Calculated properties

compound & system & method & remark & result \\
\hline
bare amorphous HfO2 & S atom (in C2H5S; bonded to C, and to Hf of the surface) of reacted EtSH (split into C2H5S (on Hf) and H (on O)), coverage 0.84 per nm² & HSE06 ΔSCF on r2SCAN+rVV10 geometries & not checked against measurements; one small patch, and a learned potential made the glass; other products may be lower & S 2p3/2 core-level shift relative to S bonded to H and C in gas-phase ethanethiol -2.74 eV \\
pristine monoclinic ZrO2(-111) & S atom (in CH3S; bonded to C, and to 2 Zr of the surface; accepting an H bond from O) of reacted MeSH (split into CH3S (on Zr) and H (on O)), 0.75 nm⁻² coverage & HSE06 ΔSCF on r2SCAN+rVV10 geometries & not checked against measurements; other products may be lower & core-level S 2p3/2 binding-energy shift (relative to S bonded to H and C in gaseous MeSH) -2.78 eV \\
bare bixbyite Y2O3(111) & S atom (in C2H5S; bonded to C, and to 3 Y of the surface) of reacted EtSH (split into C2H5S (on Y) and H (on O)), coverage 0.52 per nm² & PBEsol ΔSCF on r2SCAN+rVV10 geometries & not checked against measurements; other products may be lower & S 2p3/2 core-level shift relative to S bonded to H and C in gas-phase ethanethiol -2.79 eV \\